First-principles data

HfSSe [C2/c, No. 15]; rMS-RPBEl; directionally averaged hole effective mass (harmonic mean): 0.324 m0
ZnCo₂Si, (110) slab, about 11 Å thick (on the ordered crystal's own axes); rev-vdW-DF2; calculated VBM–CBM gap: 0.00 eV
Sc2RuNi [Fm-3m]; r2SCAN+rVV10; density of states within about 0.2 eV of the Fermi energy: 0.400 states/eV per atom; Fermi velocity averaged over the Fermi surface: 4.582 10⁵ m/s
L12 PtFe₃ [Pm3̄m, No. 221], Cd replacing Pt, 1 in 8; DFT-HSE06 (remark: doubtful: the cells may be in different spin or electronic states, so their differences needn't come from the stated change); substitution energy E_sub: 0.66 eV
CuScSe₂ [P3m1, No. 156]; DFT-r2SCAN; G_Hill: 32.10 GPa; Young's modulus E in the Hill approximation: 84.45 GPa; elastic stiffness constant C11: 129.7 GPa; elastic stiffness constant C12: 53.81 GPa; elastic stiffness constant C13: 48.58 GPa; elastic stiffness constant C33: 124.8 GPa
IrSc₂ [Fd3̄m, No. 227]; AM05; density of states within about 0.4 eV of the Fermi energy: 0.813 states/eV per atom
SnFBr [P2₁/m, No. 11], Cl replacing F, 1 in 12; r2SCAN+rVV10; lattice constant a: 6.241 Å; b-axis lattice constant: 4.505 Å; c: 6.325 Å; ⟨dNN⟩ (dopant site, 5-fold coordination): 2.818 Å; relative variation of the volume per atom: 3.259 %
V [Im-3m]; PBEsol+DMFT; maximum long-time d-shell magnetic moment in the paramagnetic phase: 0.347 μ_B; largest instantaneous d-electron local moment: 1.931 μ_B
GaV₂C (112̄0) [R3m, No. 160], 8.7 Å film; DFT-PBEsol; electron work function: 3.72 eV
KGeTaS₅ [P1̄, No. 2], Mo replacing Ta, 1 in 6; DFT-r2SCAN; substitution energy E_sub: 2.30 eV
BiSnTi₄N₂ [P6̄m2, No. 187], neutral Ti vacancy (site 1 of 2), 32-atom cell, from the pure elements; SevenNet-l3i5 (machine-learned potential); defect formation energy: 1.62 eV
B2 CuPd [Pm3̄m, No. 221], Mo replacing Cu, 1 in 16; r2SCAN+rVV10 (remark: doubtful); density of states within about 0.4 eV of the Fermi energy: 0.478 states/eV per atom
VRbN₂ [Fd3̄m, No. 227], neutral vanadium vacancy, 32-atom cell; DFT-PBEsol; calculated largest spacing between adjacent energy levels near the Fermi level: 1.111 eV; calculated E_LUMO − E_HOMO: 0.000 eV
Ga₂ZnPdSc₄ [R3̄m, No. 166]; DFT-PBEsol; K0: 95 GPa
CrVO4-type AlPO₄, neutral Al vacancy, 48-atom cell, from the pure elements; SevenNet-l3i5+D3(BJ) (machine-learned potential); defect formation energy: 11.52 eV
Sn₆AuPd₈ [R3̄, No. 148]; DFT-PBEsol; lattice constant a: 7.761 Å; c: 16.34 Å; density ρ: 10.29 g cm⁻³; average nearest-neighbor distance ⟨dNN⟩: 2.664 Å; shortest interatomic distance: 2.634 Å
Sc₆PTe₃Se₂ [C2/m, No. 12], neutral Te vacancy (site 1 of 2), 36-atom cell, from the pure elements; SOGGA (remark: doubtful: it includes the strain energy of another functional's geometry); defect formation energy: 3.54 eV
Ga₂Pt₂Ca [P4/nmm, No. 129], neutral antisite Ga on the Ca sublattice, 30-atom cell, from the pure elements; DFT-PBEsol; defect formation energy: 2.43 eV
W₃NbS₆Te₂ [P3m1, No. 156], I replacing S (site 2 of 6), 1 in 18; r2SCAN+D3(BJ); density of states within about 0.4 eV of the Fermi energy: 0.222 states/eV per atom
Al₃Au₇La₂ [P2/m, No. 10], neutral Au vacancy (site 5 of 5), 24-atom cell; DFT-r2SCAN; mean radial shift ⟨Δr⟩ of the defect's first neighbours (negative if inward): -0.071 Å; maximum change in position of a host atom: 0.146 Å
Hf3ZrC2N2 [R3m], Si substituting for C (next to 3 Hf and 3 Zr), 1 in 8; r2SCAN+D3(BJ); substitution energy E_sub: 4.18 eV
hexagonal ZrO, Li replacing Zr (3-fold site), 1 in 18; DFT-HSE06; substitution energy E_sub: 3.02 eV
CuPd₂Pt (001) [Cmcm, No. 63], 5.7 Å film; DFT-HSE06; calculated VBM–CBM gap: 0.00 eV
MnFeZrSi2 [I-4m2], Ti substituting for Zr, 1 in 5; DFT-HSE06 (remark: doubtful: it includes the strain energy of another functional's geometry); substitution energy E_sub: 1.15 eV